Computed values

CeAgCd2 (Fm-3m) was studied in DFT (r2SCAN), where its Drude plasma frequency equals 3.43 eV, its rms electron group velocity at E_F equals 4.75 ×10⁵ m/s and its interconnect figure of merit ρλ equals 20.8 ×10⁻¹⁶ Ω m².
Within DFT (r2SCAN), BaSrMgTaO6 (F-43m) is found to have a Drude plasma frequency of 1.79 eV, an rms electron group velocity at E_F of 2.00 ×10⁵ m/s, an interconnect figure of merit ρλ of 32.0 ×10⁻¹⁶ Ω m² and a current spin polarization of -100 %.
Within DFT (r2SCAN), Co5RuAl6 (Cmmm) is found to have a Drude plasma frequency of 3.76 eV, an rms electron group velocity at E_F of 5.60 ×10⁵ m/s, an interconnect figure of merit ρλ of 20.9 ×10⁻¹⁶ Ω m², a lowest Drude plasma frequency of 3.31 eV, a largest intraband plasma frequency of 4.15 eV and a ρ_0λ along the best axis of 17.3 ×10⁻¹⁶ Ω m².
SbTe2Se6 (C2/m) was studied in r²SCAN+rVV10, where its Drude plasma frequency equals 1.99 eV, its rms electron group velocity at E_F equals 3.77 ×10⁵ m/s, its interconnect figure of merit ρλ equals 49.4 ×10⁻¹⁶ Ω m², its lowest Drude plasma frequency equals 1.58 eV, its largest intraband plasma frequency equals 2.21 eV and its ρ_0λ along the best axis equals 40.3 ×10⁻¹⁶ Ω m².
Within DFT (r2SCAN), ZrCu6In6 (Immm) is found to have a Drude plasma frequency of 4.69 eV, an rms electron group velocity at E_F of 7.88 ×10⁵ m/s, an interconnect figure of merit ρλ of 18.6 ×10⁻¹⁶ Ω m², a lowest Drude plasma frequency of 4.49 eV, a largest intraband plasma frequency of 4.97 eV and a ρ_0λ along the best axis of 16.5 ×10⁻¹⁶ Ω m².
Within DFT (r2SCAN), LaMgRh2Ga2 (P-3m1) is found to have a Drude plasma frequency of 3.82 eV, an rms electron group velocity at E_F of 5.33 ×10⁵ m/s, an interconnect figure of merit ρλ of 19.3 ×10⁻¹⁶ Ω m², a lowest Drude plasma frequency of 2.50 eV, a largest intraband plasma frequency of 4.33 eV and a ρ_0λ along the best axis of 15.8 ×10⁻¹⁶ Ω m².
Within DFT (r2SCAN), ScNi2In2 (P-3m1) is found to have a Drude plasma frequency of 4.43 eV, an rms electron group velocity at E_F of 6.30 ×10⁵ m/s, an interconnect figure of merit ρλ of 16.2 ×10⁻¹⁶ Ω m², a lowest Drude plasma frequency of 3.83 eV, a largest intraband plasma frequency of 5.43 eV and a ρ_0λ along the best axis of 10.9 ×10⁻¹⁶ Ω m².
V4W3Ru (Pmmm) was studied in DFT (r2SCAN), where its Drude plasma frequency equals 5.76 eV, its rms electron group velocity at E_F equals 6.53 ×10⁵ m/s, its interconnect figure of merit ρλ equals 10.4 ×10⁻¹⁶ Ω m², its lowest Drude plasma frequency equals 5.51 eV, its largest intraband plasma frequency equals 6.07 eV and its ρ_0λ along the best axis equals 9.28 ×10⁻¹⁶ Ω m².
Mg4Pt5Ga (P4/mmm) was studied in DFT (r2SCAN), where its Drude plasma frequency equals 5.94 eV, its rms electron group velocity at E_F equals 8.38 ×10⁵ m/s, its interconnect figure of merit ρλ equals 13.9 ×10⁻¹⁶ Ω m², its lowest Drude plasma frequency equals 5.84 eV, its largest intraband plasma frequency equals 5.98 eV and its ρ_0λ along the best axis equals 13.2 ×10⁻¹⁶ Ω m².
Sc4In3Si (Pmm2) was studied in DFT (r2SCAN), where its Drude plasma frequency equals 3.10 eV, its rms electron group velocity at E_F equals 3.16 ×10⁵ m/s, its interconnect figure of merit ρλ equals 17.1 ×10⁻¹⁶ Ω m², its lowest Drude plasma frequency equals 2.43 eV, its largest intraband plasma frequency equals 4.00 eV and its ρ_0λ along the best axis equals 10.3 ×10⁻¹⁶ Ω m².
Within DFT (r2SCAN), Cr4AsP3 (Pmm2) is found to have a Drude plasma frequency of 2.45 eV, an rms electron group velocity at E_F of 3.13 ×10⁵ m/s, an interconnect figure of merit ρλ of 28.4 ×10⁻¹⁶ Ω m², a lowest Drude plasma frequency of 1.84 eV, a largest intraband plasma frequency of 2.99 eV and a ρ_0λ along the best axis of 19.8 ×10⁻¹⁶ Ω m².
Sr2Ag4Zn3Ga (P-4m2) was studied in DFT (r2SCAN), where its Drude plasma frequency equals 4.89 eV, its rms electron group velocity at E_F equals 6.98 ×10⁵ m/s, its interconnect figure of merit ρλ equals 15.2 ×10⁻¹⁶ Ω m², its lowest Drude plasma frequency equals 3.96 eV, its largest intraband plasma frequency equals 5.30 eV and its ρ_0λ along the best axis equals 12.7 ×10⁻¹⁶ Ω m².
BaCa2Zn2 (Cmmm) was studied in DFT (r2SCAN), where its Drude plasma frequency equals 3.87 eV, its rms electron group velocity at E_F equals 4.93 ×10⁵ m/s, its interconnect figure of merit ρλ equals 17.1 ×10⁻¹⁶ Ω m², its lowest Drude plasma frequency equals 2.53 eV, its largest intraband plasma frequency equals 4.56 eV and its ρ_0λ along the best axis equals 12.7 ×10⁻¹⁶ Ω m².
Co2Ni (I41/amd) was studied in DFT (r2SCAN), where its Drude plasma frequency equals 6.41 eV, its rms electron group velocity at E_F equals 4.82 ×10⁵ m/s, its interconnect figure of merit ρλ equals 8.12 ×10⁻¹⁶ Ω m², its lowest Drude plasma frequency equals 6.25 eV, its largest intraband plasma frequency equals 6.49 eV and its ρ_0λ along the best axis equals 7.58 ×10⁻¹⁶ Ω m².
Within DFT (r2SCAN), SrIn4Sn (P6/mmm) is found to have a Drude plasma frequency of 5.67 eV, an rms electron group velocity at E_F of 9.45 ×10⁵ m/s, an interconnect figure of merit ρλ of 15.2 ×10⁻¹⁶ Ω m², a lowest Drude plasma frequency of 3.91 eV, a largest intraband plasma frequency of 6.37 eV and a ρ_0λ along the best axis of 12.7 ×10⁻¹⁶ Ω m².
Ni3P (I-4) was studied in DFT (r2SCAN), where its Drude plasma frequency equals 2.61 eV, its rms electron group velocity at E_F equals 2.28 ×10⁵ m/s, its interconnect figure of merit ρλ equals 17.4 ×10⁻¹⁶ Ω m², its lowest Drude plasma frequency equals 2.04 eV, its largest intraband plasma frequency equals 3.49 eV and its ρ_0λ along the best axis equals 10.2 ×10⁻¹⁶ Ω m².